Computed values

Task: estimate the PBEsol on r²SCAN+rVV10 geometries result for a freestanding (-111)-oriented monoclinic Hf0.5Zr0.5O2 (P21/c) thin film with a thickness of 3 cation layers (layer-by-layer Hf/Zr alternation, 4 O per surface exchanged for F (2 F per O) in a 44 Å² cell) (remark: not checked against measurements).
Answer: surface energy (mean of both faces, relative to the crystal and free HF and H2O at 0 K) -0.98 J/m2, energy relative to the bulk monoclinic (P21/c) phase and free HF and H2O at 0 K -446.7 meV per cation, energy change from the bare film (per O replaced by 2 F, taking up HF and giving off H2O, negative if favorable) -1.445 eV and magnitude of the difference between its faces' vacuum levels 0.02 eV

Task: estimate the PBEsol on r²SCAN+rVV10 geometries result for a free-standing (111) film of 8 cation layers cut from monoclinic (P21/c) ZrO2 (with 4 × (O replaced by 2 F) on each face per 49 Å² cell) (remark: not checked against measurements).
Answer: surface energy (mean of both faces, relative to the crystal and free HF and H2O at 0 K) -0.74 J/m2, energy relative to the bulk monoclinic (P21/c) phase and free HF and H2O at 0 K -143.6 meV per cation, energy change from the bare film (per O replaced by 2 F, taking up HF and giving off H2O, negative if favorable) -1.563 eV and magnitude of the difference between its faces' vacuum levels 0.00 eV

Task: estimate the r²SCAN+rVV10 result for an unsupported 8-cation-layer (110) slab cleaved from ferroelectric o-HfO2 (Pca21) (polar axis [001], HCl-covered surfaces (1 HCl/36 Å² each)) (remark: not checked against measurements).
Answer: surface energy (mean of both faces, relative to the crystal and free HCl at 0 K) 0.80 J/m2, energy relative to the bulk monoclinic (P21/c) phase and free HCl at 0 K 272.3 meV per cation, energy of the crystal that it was cut from relative to the bulk monoclinic (P21/c) phase 44.8 meV per cation and energy change from the bare film (per HCl taken up, negative if favorable) -2.902 eV